| Formula | Symmetry | Functional | AFQMC cohesive energy density [eV/Å³] |
|---|---|---|---|
| Y2(CN2)3 | C2/m | derived from r2SCAN and from AFQMC on cohesion (with the RPA's size correction) | 0.499 |
| CaMgO2 | Pmmn | derived from r2SCAN and from AFQMC on cohesion (with the RPA's size correction) | 0.454 |
| BeMoN2 | R3m | derived from r2SCAN and from AFQMC on cohesion (with the RPA's size correction) | 0.666 |
| CuBS2 | Pmc21 | derived from r2SCAN and from AFQMC on cohesion (with the RPA's size correction) | 0.309 |
| Be3WN4 | Pmc21 | derived from r2SCAN and from AFQMC on cohesion (with the RPA's size correction) | 0.644 |
| MgSnN2 | Pna21 | derived from r2SCAN and from AFQMC on cohesion (with the RPA's size correction) | 0.302 |
| Be2O(CN2) | P-4m2 | derived from r2SCAN and from AFQMC on cohesion (with the RPA's size correction) | 0.695 |